DFT results

Q: What does r2SCAN on HSE06 geometries give for Si-site vanadium in alpha-quartz SiO2 [P3_221] (net charge -1, spin quantum number 1, approx. C2 local symmetry)?
A: The net spin on all the O atoms is 0.18 electrons, the net spin on all the Si atoms is 0.02 electrons and the net spin on all the V atoms is 1.80 electrons.

Q: What does r2SCAN on HSE06 geometries give for Zr-site Ti in baddeleyite (ZrO2) (charge state +1, total spin 1/2, approximate point group C1) (remark: a lower, rearranged state exists)?
A: The net spin on all the O atoms is 1.07 electrons, the net spin on all the Ti atoms is -0.03 electrons and the net spin on all the Zr atoms is -0.04 electrons.